First-principles data

According to SevenNet-l3i5 (machine-learned potential), Hf8C5 (R-3m) (remark: without LO-TO splitting) has a highest optical phonon frequency at Γ of 642 cm⁻¹.
According to r²SCAN, InCr2VO8 (C2/m) has a magnetic moment per atom of 0.17 μB/atom.
According to GW (G0W0 from PBE), GeSi3 (P3m1) (-1.5% biaxial strain in the (0001) plane) has a computed band gap Eg of 0.88 eV.
At the GFN1-xTB (tight binding) level, In3P2As (C222) (+1.5% [010] uniaxial strain, lateral dimensions fixed) shows a strain energy of 1.520 meV atom⁻¹ and a uniaxial normal stress (compression negative) of 1.196 GPa.